According to PBEsol, Mg₃SSeTe (#156) has a lattice constant a of 4.236 Å, a lattice constant c of 10.45 Å, a density of 3.184 g/cm³, a mean distance to the nearest neighbour of 2.545 Å and a shortest distance between two atoms of 2.444 Å. At the HSE06@PBE level, a sheet of In6Se3Te2S (remark: doubtful) shows an ionization potential of 6.12 eV. According to PBE, In at the Zn position in ordered Mg₀.₈Zn₀.₂O (#166) (on 1 of 4 sublattice sites) has a lattice constant a of 3.046 Å, a lattice constant c of 37.45 Å, a mean distance from the doped site to its 6 nearest neighbours of 2.251 Å and a change in volume per atom of 3.068 %. According to PBEsol, TaVO5 (P21/m) has a computed band gap of 1.78 eV. According to HSE06+D3(BJ), the (11-20) surface of CdHgSeTe (R3m) (8.9 Å film) has a computed smallest direct gap of 1.565 eV. At the HSE06@PBE level, the (11-20) surface of GaAl2P2As (P3m1) (5.9 Å film) shows a computed smallest direct gap of 1.141 eV. According to PET-OMAD-S (machine-learned potential), Hf₂ZrIn₃C₆ (#10) has a shear modulus (Hill average) of 85.25 GPa, a Young's modulus (Hill average) of 220.6 GPa, a highest zone-centre vibration of the computed cell of 611.4 cm⁻¹ and an energy of mixing from ZrInC2 and HfInC2 in the P2/m structure of -1.651 meV/atom. At the LDA level, neutral interstitial H in WGeSi (#107) (27-atom simulation cell, with respect to the elemental phases) (remark: doubtful: it includes the strain energy of another functional's geometry) shows a formation energy of 0.93 eV.